{"compound": "trigonal NbWSSe3", "space_group": "P3m1", "system": "-1.6% (0001) biaxial strain", "method": "r2SCAN+D3(BJ)", "minimum optical phonon frequency ω_min at the Γ point (imaginary modes negative) [cm^-1]": 23.90}